With PBE0-1/3, we obtain for hafnium zirconium selenide (HfZr₄Se₁₀) (space group P-3m1) (+3% uniaxial strain along [11-20]) a theoretical band gap of 2.07 eV. Calculations on the Sc-Zr-Cu-Ga compound ScZrCu₂Ga₂ (space group P-6m2) (on the lattice of YZrCu2Ga2) with r2SCAN+D3(BJ)+SOC yield a theoretical band gap of 0.00 eV. Calculations on Ga₄BSb₅ (space group R3m) (on the lattice of Al4BSb5) with HSE06 yield a theoretical band gap of 0.00 eV. Calculations on K2B2ZrO6 (space group R-3m) with optB88-vdW yield a theoretical band gap of 3.45 eV. With PBEsol, we obtain for the Ba-Mg-Zn-Ga compound BaMgZnGa₂ (space group I-4m2) (+2% uniaxial strain along [110]) a theoretical band gap of 0.00 eV. Calculations on lithium tantalum niobium oxide (Li₂TaNb₅O₁₆) (space group P1) with r²SCAN yield a theoretical band gap of 3.41 eV. With SOGGA11, we obtain for the Nb-Pt compound NbPt₂ (space group Immm) (-0.8% biaxial strain in the (001) plane) a theoretical band gap of 0.00 eV. Calculations on MgHg₄SeTe₄ (space group R3m) with r²SCAN yield a theoretical band gap of 0.00 eV.